Computed values

* orthorhombic HfO2 (Pca2_1, #29), Ti-for-Hf substitution, charge +2, spin 1, about C1 symmetry, nucleus: Hf with 7 O at 2.09 to 2.21 Å, 2.17 Å from the atom with the most spin: r2SCAN on HSE06 geometries (remark: hardly checked against measurements for such a metal; a lower, rearranged state exists; the electron may be partly the host's own; the isotropic part lacks core polarization) isotropic ¹⁷⁷Hf hyperfine coupling a -9.69 MHz, axial ¹⁷⁷Hf hyperfine coupling b (A∥ = a + 2b) -0.39 MHz